formula  symmetry  method  remark  ΔH_f [eV atom⁻¹]
Al1 Fe4 Ge2 V1  R-3m  LDA  doubtful: it includes the strain energy of another functional's geometry  -0.45
AgCuS  P63/mmc  vdW-DF2  -  -0.13
VReP2  P-3m1  r2SCAN  -  -0.57
Br1 I1 Nb1 Se2  P-1  r2SCAN+SOC  doubtful: it includes the strain energy of another functional's geometry  -0.87
Be1 Cs4 Sb2  R-3m  LAK  doubtful: it includes the strain energy of another functional's geometry  -0.46
SrPdP  P63/mmc  HSE06  doubtful: it includes the strain energy of another functional's geometry  -1.11
Co1 Cu4 In1  F-43m  PBEsol  not the ground state  0.18
As2 Ba1 Ca2  P-3m1  PET-MAD-S 1.6+D3(BJ) (machine-learned potential)  -  -1.44
Ge1 Si4 Sn3  P-43m  PET-OMat-S (machine-learned potential)  -  0.14
Al2 Hf1  Cmmm  LAK  doubtful: it includes the strain energy of another functional's geometry  -0.44
Ca1 In1 Zn1  I4/mmm  rMS-RPBEl  -  -0.29
YScAg2S4  Cmm2  r2SCAN+rVV10  -  -1.53